Q: What does r2SCAN give for Sn₃Se₂Te (P2/m, #10) (on the lattice of Ge3Se2Te)?
A: The avg. NN distance r_NN is 2.838 angstrom and the ⟨d_NN⟩ (Sn site, 6-fold coordination) is 2.871 angstrom.

Q: What does r2SCAN give for orthorhombic SrCuO₂ (+2.25% shear strain between [001] and [100])?
A: The avg. NN distance r_NN is 2.043 angstrom, the minimum first-shell coordination distance d_min of Sr is 2.488 angstrom and the longest Sr bond length in the first coordination shell is 2.701 angstrom.

Task: estimate the r2SCAN result for Zr2TiCo2Si3 (Cmc21) (+2% biaxial strain in the (001) plane, other dimensions held).
Answer: avg. NN distance r_NN 2.446 angstrom, minimum first-shell coordination distance d_min of Si 2.265 angstrom and longest Si bond length in the first coordination shell 3.037 angstrom

Q: What does r2SCAN give for TiPd₂Ag₄ (C2/m, #12) (+1% uniaxial strain along [010], other dimensions held)?
A: The avg. NN distance r_NN is 2.727 angstrom, the minimum first-shell coordination distance d_min of Pd is 2.662 angstrom and the longest Pd bond length in the first coordination shell is 3.140 angstrom.